DFT results

compound, symmetry, method, conduction-band effective mass [m0]
ordered Sr₀.₅Ca₀.₅LaAgTe₃, Pm, WC, 0.42
La3LuO6, Cm, r²SCAN+D4, 1.52